Computed values

Task: estimate the r2SCAN+rVV10 result for antipolar orthorhombic (Pbca) HfO2 doped with 6.25 cat.% Pr, charge-compensated by oxygen vacancies on 1.56% of the O sites (fully relaxed Hf30Pr2O63 supercell, one special quasi-random structure).
Answer: Q_Bader(Pr), mean 2.23 e, Q_Bader(Hf), mean 2.73 e and Q_Bader(O), mean -1.37 e

Q: What does r2SCAN+rVV10 give for tetragonal (P42/nmc) Hf0.5Zr0.5O2 with Pr on 12.5% of the cation sites and compensating vacancies on 3.12% of the O sites (stress-free, one quasi-random Hf14Zr14Pr4O62 cell) (remark: the tetragonal cell is distorted, and is tetragonal only on average)?
A: The Q_Bader(Pr), mean is 2.23 e, the Q_Bader(Hf), mean is 2.73 e, the Q_Bader(Zr), mean is 2.69 e and the Q_Bader(O), mean is -1.37 e.